Calculated properties

With PBE0@PBE, we obtain for a sheet of 2H-PbI2 in P-3m1 (3 layers) an electron affinity (EA) of 3.3 eV.
Calculations on a 2D slab of H2ZnO2 in P-3m1, trigonal (2L) with PBEsol+D3(BJ)+U yield an electron affinity (EA) of 1.3 eV.
Calculations on a 2D slab of Ga6Te3SeS2 with PW91 (remark: doubtful) yield an electron affinity (EA) of 4.1 eV.
Calculations on the Pb2SSe(100) surface in Pmn21, orthorhombic (4.3-Å-thick slab) with PBEsol yield an electron affinity (EA) of 3.3 eV.
With HSE06@PBE, we obtain for the MgZnSe2(11-20) surface in R3m, rhombohedral (8.3-Å-thick slab) an electron affinity (EA) of 3.5 eV.
With PBE+D3(BJ), we obtain for a 2D slab of In5GaSe4S2 in Cm, monoclinic (2L) (remark: doubtful) an electron affinity (EA) of 4.6 eV.
Calculations on the (010) surface of γ-Y2Si2O7 in P21/c (16.2 Å film) with rev-vdW-DF2 yield an electron affinity (EA) of 2.7 eV.
Calculations on a neutral Te-on-Se antisite in a sheet of Sb2SeTe2 (35-atom cell) with PBEsol (remark: doubtful) yield an electron affinity (EA) of 4.6 eV.
Calculations on a 2D slab of Hf2SnS6 with PBEsol yield an electron affinity (EA) of 5.5 eV.
With r2SCAN, we obtain for a 2D slab of arsenic telluride an electron affinity (EA) of 3.6 eV.
With PBE, we obtain for the WAlN2(11-20) surface in P3m1, trigonal (5.9-Å-thick slab) an electron affinity (EA) of 3.4 eV.
With PBE+D3(BJ), we obtain for the Ga2Al3As5(100) surface in I-4m2, tetragonal (6.1-Å-thick slab) an electron affinity (EA) of 4.8 eV.